DFT results

Task: estimate the PET-OMat-S (machine-learned potential) result for CuNiTe in F$\bar{4}$3m ((001)-plane biaxial strain: -3%, cell clamped out of plane).
Answer: lowest optical phonon at the zone centre (negative if imaginary) 131.8 cm⁻¹

Q: What does PET-OMat-S (machine-learned potential) give for NiPd3Co4 in C222?
A: The lowest optical phonon at the zone centre (negative if imaginary) is 68.75 cm⁻¹.

Task: estimate the DFT (PBEsol) result for Ru$_{2}$SiZr in Fm$\bar{3}$m.
Answer: lowest optical phonon at the zone centre (negative if imaginary) 219.1 cm⁻¹, mean lattice thermal conductivity at 300 K 15.09 W/(m K) and mean lattice thermal conductivity at 300 K with a single isotope of each element 16.88 W/(m K)

Task: estimate the DFT (PBEsol) result for Mg4IrCu in I422 (at 2.5 GPa).
Answer: lowest optical phonon at the zone centre (negative if imaginary) 108.2 cm⁻¹

Q: What does DFT (PBEsol) give for Ge$_{2}$Pd$_{2}$Y in I4/mmm (uniaxially strained by -0.5% along [100])?
A: The lowest optical phonon at the zone centre (negative if imaginary) is 82.95 cm⁻¹.

Task: estimate the r2SCAN meta-GGA result for B$_{2}$LaORh$_{2}$ in I4/mmm (under +4.5% shear between [110] and [001]).
Answer: lowest optical phonon at the zone centre (negative if imaginary) 112.0 cm⁻¹

Task: estimate the HSE12s+SOC result for Cu$_{2}$SrTe$_{2}$ in I4/mmm (+2.4% uniaxial deformation along [100], cell otherwise fixed).
Answer: lowest optical phonon at the zone centre (negative if imaginary) 45.98 cm⁻¹

Task: estimate the DFT (PBEsol) result for CdMgSSe$_{2}$Zn in Cc (uniaxially strained by -0.75% along [010]).
Answer: lowest optical phonon at the zone centre (negative if imaginary) 45.25 cm⁻¹, mean electronic relative permittivity 6.060 and long-wavelength refractive index (mean over directions) 2.462